Calculated properties

| crystal | space group | system | theory | remark | result |
|---|---|---|---|---|---|
| B3 beryllium selenide | - | vacancy on the Se sublattice (V<sub>Se</sub>) | r²SCAN with HSE06 band edges | - | FWHM at 300 K of the luminescence from electron capture by a centre of charge +2 0.42 eV |
| ZrO2 | Pca21 | As on O's site, site 4a at 0.13 0.43 0.36 | r²SCAN with HSE06 band edges | further charges may be stable | luminescence band width at 300 K for capture of a hole by the defect with charge -1 0.57 eV |
| K6Na3GaSb4 | P63/mmc | interstitial H | r²SCAN+rVV10 with HSE06 band edges | - | FWHM at 300 K of the luminescence from electron capture by a centre of charge 0 0.29 eV |
| ordered AgGa<sub>0.5</sub>Al<sub>0.5</sub>S<sub>2</sub> | #82 | interstitial H (H<sub>i</sub>) | r²SCAN with HSE06 band edges | - | luminescence band width at 300 K for capture of a hole by the defect with charge -1 0.50 eV |
| aluminum orthotantalate | #12 | vacancy on the Al sublattice (V<sub>Al</sub>) | r²SCAN with HSE06 band edges | further charges may be stable | FWHM at 300 K of the luminescence from electron capture by a centre of charge -2 0.75 eV |
| LaInGeS4 | P21 | Fe on Ge's site | r²SCAN+rVV10 with HSE06 band edges | - | luminescence band width at 300 K for capture of a hole by the defect with charge -2 0.37 eV |
| YAG (yttrium aluminium garnet) | - | Mg dopant on an Y site (Mg<sub>Y</sub>) | DD-RSH-CAM | - | FWHM at 300 K of the luminescence from electron capture by a centre of charge 0 0.83 eV |
| O12 Y4 Zr3 | #2 | Mg dopant on an Y site (Mg<sub>Y</sub>), site multiplicity 2, Wyckoff letter i, coordinates 0.3, 0.13, 0.61 | r²SCAN with HSE06 band edges | further charges may be stable | FWHM at 300 K of the luminescence from electron capture by a centre of charge 0 0.70 eV |